{"compound": "the gas-phase dissociative electron attachment e⁻ + InMe(NHMe) → InMe + NHMe⁻", "method": "B2GP-PLYP-D3(BJ)//ωB97X-D3(BJ)", "remark": "not checked against measurements", "thermochemical onset at 0 K [eV]": 0.94}
{"compound": "dissociative electron attachment to gas-phase F₃NO yielding O⁻ and NF₃", "method": "PBE0-D3(BJ)//ωB97X-D3(BJ)", "remark": "not checked against measurements", "thermochemical onset at 0 K [eV]": 1.70}